Computed values

HISS run on GeSi2 in P21/m, (100) surface, 11.0 Å film, hydrogen-capped finished: theoretical min. direct gap = 2.148 eV
optPBE-vdW run on Ti2SnO6 in P-31m finished: theoretical min. direct gap = 2.491 eV
HSEsol+SOC run on CdGeN2 in Pna21, (010) surface, 10.3 Å film finished: theoretical min. direct gap = 2.254 eV
HISS run on Ca6S5 in C2/m, (0 1 0) face, 17.9 Å thick film finished: theoretical min. direct gap = 1.301 eV
GGA-PBEsol run on AgTeI in C2/m finished: theoretical min. direct gap = 0.634 eV
r²SCAN run on Ba2OsH6 in Fm-3m finished: theoretical min. direct gap = 2.524 eV
r2SCAN+rVV10 run on orthorhombic calcium metagermanate perovskite finished: theoretical min. direct gap = 3.040 eV
HSE run on Ge2STe in P21/m, (100) surface, 17.3 Å film (remark: doubtful: the cells may differ in a second way, such as a distortion that only some of them made, so their differences needn't come from the stated change) finished: theoretical min. direct gap = 1.311 eV